First-principles data

Ca3UO6 [P21/c], (101) surface by DFT-r2SCAN => surface energy σ 1.1 J m⁻²
Ba3ZnO4 [R-3c], (10-14) surface by r2SCAN+rVV10 => surface energy σ 0.8 J m⁻²
tetragonal PbLa2Se4(100) slab [I-42d, #122] by r2SCAN+rVV10 (remark: may be polar) => surface energy σ 0.8 J m⁻²
cubic Zr3SnO8(211) slab [P-43m, #215] by DFT-r2SCAN => surface energy σ 1.4 J m⁻²
orthorhombic La3AlGe3(001) slab [Imm2, #44] by DFT-r2SCAN => surface energy σ 0.7 J m⁻²
orthorhombic Ca2Pt3Sn5(010) slab [Cmc21, #36] by DFT-r2SCAN => surface energy σ 0.8 J m⁻²
rhombohedral Sc3ZrO(10-14) slab [R3m, #160] by DFT-r2SCAN => surface energy σ 1.4 J m⁻²
trigonal CaNi2F6(2-1-12) slab [P-31m, #162] by r2SCAN+U => surface energy σ 0.7 J m⁻²
tetragonal Fe3Rh(110) slab [P4/mmm, #123] by DFT-r2SCAN => surface energy σ 2.6 J m⁻²
monoclinic Sr3Al2O6(001) slab [P21, #4] by DFT-r2SCAN (remark: may be polar) => surface energy σ 1.4 J m⁻²
monoclinic Cu2HgSiTe3S(110) slab [Cm, #8] by DFT-r2SCAN => surface energy σ 0.3 J m⁻²
monoclinic Y2ZrN3(131) slab [C2/m, #12] by DFT-r2SCAN => surface energy σ 1.3 J m⁻²
cubic MgAg2In(331) slab [Fm-3m, #225] by DFT-r2SCAN => surface energy σ 0.9 J m⁻²
rhombohedral Li3Cd2In3(0001) slab [R3m, #160] by r2SCAN+rVV10 => surface energy σ 0.6 J m⁻²
monoclinic Ca4Hf4O11(010) slab [Pm, #6] by DFT-r2SCAN => surface energy σ 1.1 J m⁻²
Ba10Bi4O3 [I4/mmm], (110) surface by DFT-r2SCAN => surface energy σ 0.4 J m⁻²